First-principles data

Within PBEsol, zincblende CuI is found to have a Poisson's ratio (Voigt–Reuss–Hill average) of 0.349, a longitudinal wave velocity of the polycrystalline aggregate of 3.440 km s⁻¹, a transverse wave speed cT in a polycrystalline solid of 1.658 km s⁻¹ and a Debye temperature from elastic wave velocities of 186.8 K. In the lab, it shows a longitudinal speed of sound of 2.797 km/s (zincblende, single crystal, 300 K, Hill average of single-crystal constants, ultrasonic pulse) and a Debye temperature of 181 K (zincblende).